- Ba3RhC3N3 in P63/m, -0.8% uniaxial strain along [11-20]: GGA-PBEsol direction-averaged hole mass m_h (harmonic mean) 1.285 m₀, strain energy per atom 0.314 meV per atom, stress along the uniaxial loading direction (positive for tension) -0.448 GPa